Calculations on Ti2Ni2GeSb [I-42d, tetragonal] with DFT (r2SCAN) yield a resistivity–mean free path product along the worst axis of 20.9 ×10⁻¹⁶ Ω m². With r2SCAN+rVV10, we obtain for CsRb2Te2 [Cmcm] a luminous transmittance of a 10 nm thick film of 92 %, a hyperbolic spectral bandwidth Δ(ħω) of 1.11 eV and a mean interband ε″ (800–2500 nm) of 0.00.